Simulation summary

Formula & Symmetry & Functional & Formation energy from the elements [eV per atom] \\
\hline
trigonal Fe2LaSrO6 & P321, #150 & r2SCAN+U & -2.54 \\